Computed values

Q: What does r2SCAN+rVV10 give for Th3As4 (space group I-43d)?
A: The bulk modulus is 104 GPa.

Q: What does r2SCAN+rVV10 give for MgGa2GeSb4 (space group I-42m)?
A: The bulk modulus is 51 GPa.

Task: estimate the r2SCAN+rVV10 result for HgGaSi5As3 (space group P1).
Answer: bulk modulus 81 GPa

Task: estimate the GGA-PBEsol result for Ir3Zn2Al (space group P-3m1).
Answer: bulk modulus 242 GPa

Q: What does r2SCAN+rVV10 give for CsRb4SnP3 (space group P2_1/c)?
A: The bulk modulus is 20 GPa.

Task: estimate the r²SCAN result for YAlB4 (space group Cmmm).
Answer: bulk modulus 181 GPa

Task: estimate the GGA-PBEsol result for NaLa3RuO6 (space group R-3c).
Answer: bulk modulus 155 GPa

Q: What does r²SCAN give for LiF?
A: The bulk modulus is 78 GPa.
Measurements on it find a bulk modulus of 70 GPa (isothermal, extrapolated to 0 K).

Q: What does r²SCAN give for CaZrN2 (space group R-3m)?
A: The bulk modulus is 175 GPa.

Q: What does r2SCAN+rVV10 give for CsK2TaTe4 (space group Pnma)?
A: The bulk modulus is 15 GPa.

Task: estimate the r²SCAN result for MgScAlTiO6 (space group R3).
Answer: bulk modulus 195 GPa

Q: What does r2SCAN+rVV10 give for TiGeCl6 (space group R3)?
A: The bulk modulus is 17 GPa.